Computed values

[r²SCAN] Mo3S5Te, P substituting for S (site 3 of 5) in a sheet, 1 in 15 (remark: doubtful): valence band maximum below the vacuum level = 5.38 eV
[r²SCAN] InAlTe3 (indium aluminum telluride) in P2_1/c, No. 14, (100) surface, 12.4 Å thick: valence band maximum below the vacuum level = 5.71 eV
[r²SCAN+D3(BJ)+SOC] In2GaNSb2 in P3m1, (11-20) surface, 6.2 Å film: valence band maximum below the vacuum level = 4.79 eV
[PBEsol+D3] Al3 In1 P2 Sb2 in R3m, No. 160, (11-20) surface, 4.2 Å thick: valence band maximum below the vacuum level = 5.35 eV
[HSEsol] silver antimony sulfide in P2/c, No. 13, (001) surface, 16.2 Å thick: valence band maximum below the vacuum level = 5.42 eV
[GGA-PBEsol] potassium cyanamide in C2/m, No. 12, (100) surface, 10.9 Å thick: valence band maximum below the vacuum level = 3.34 eV
[HISS+SOC] SnPtO4 (tin platinum oxide) in Cmmm, No. 65, (010) surface, 13.2 Å thick: valence band maximum below the vacuum level = 7.80 eV
[GGA-PBEsol] Hg3 S1 Te2 in Cmc2_1, No. 36, (100) surface, 13.4 Å thick: valence band maximum below the vacuum level = 5.08 eV
[mTASK] trigonal Na3InCl6, (0001) surface, 18.5 Å thick: valence band maximum below the vacuum level = 8.90 eV
[r²SCAN] Fr2KAlCl6 (francium potassium aluminum chloride) in Fm-3m, No. 225, (110) surface, 11.2 Å thick: valence band maximum below the vacuum level = 6.55 eV
[GGA-PBEsol] CdHg2Zn2Se5 (cadmium mercury zinc selenide) in R3m, No. 160, (11-20) surface, 6.3 Å thick: valence band maximum below the vacuum level = 5.52 eV
[optB88-vdW] CsAuC2 (cesium gold carbide) in P4/mmm, No. 123, (110) surface, 6.7 Å thick: valence band maximum below the vacuum level = 4.75 eV